DFT results

According to r²SCAN, trigonal Li₅MgZnAs₃ (space group No. 156) has a formation energy of -0.8 eV per atom.
According to r²SCAN, rhombohedral NiHf₃S₆ (space group No. 148) has a formation energy of -1.6 eV per atom.
According to r²SCAN+U, monoclinic CaNi₄O₈ (space group No. 11) has a formation energy of -1.2 eV per atom.
At the r²SCAN level, cubic Na₃Al₃W₂O₁₂ (space group No. 230) shows a formation energy of -2.7 eV per atom.
At the r²SCAN+rVV10 level, rhombohedral HfGeSe₃ (space group No. 160) shows a formation energy of -1.0 eV per atom.
At the optB86b-vdW level, orthorhombic Rb₄O (space group No. 55) shows a formation energy of -0.7 eV per atom.
At the r²SCANh level, orthorhombic NaTiOF₃ (space group No. 36) shows a formation energy of -3.4 eV per atom.
According to r²SCANh, cubic RbBaInMoO₆ (space group No. 216) has a formation energy of -2.3 eV per atom.
At the HSE level, monoclinic Rb₂Hf₃O₆(O₂) (space group No. 11) shows a formation energy of -2.8 eV per atom.
According to r²SCAN+U, triclinic K₅Ni₆O₁₂ (space group No. 1) has a formation energy of -1.2 eV per atom.
According to HSE, CaSn2O5 (space group Cmcm) has a formation energy of -2.0 eV per atom.
At the r²SCAN level, HfTa2Nb5 (space group R3m) shows a formation energy of 0.0 eV per atom.